First-principles data

We ran HSE06 (partly with r2SCAN force constants) + T-matrix and Boltzmann transport on bismuth replacing silicon in beta-silicon nitride (charge -1, Bi relaxed off the site, like an interstitial beside a vacancy, no free-carrier scattering, 1e20 defects/cm³, averaged over directions) (remark: the same calculation in r2SCAN missed its lab check on dopants that give free carriers; the defect's scattering is probably a little low; this method makes the pure crystal's conductivity far too high) and found that its lattice thermal conductivity at 200 K is 60.3 W/(m K), its lattice thermal conductivity at 400 K is 44.1 W/(m K) and its lattice thermal conductivity at 600 K is 35.2 W/(m K).